Simulation summary

1. monoclinic Zn(H2PO2)2·H2O (space group P21/c): r²SCAN bulk over shear modulus 2.82, longitudinal sound speed 4.59 km/s, transverse sound speed 2.25 km/s, mean sound speed 2.53 km/s, Debye temperature 346 K, minimum lattice thermal conductivity 1.1 W/(m K)
2. hexagonal Cr3TeO8 (space group P63mc): HSE06 theoretical band gap 1.39 eV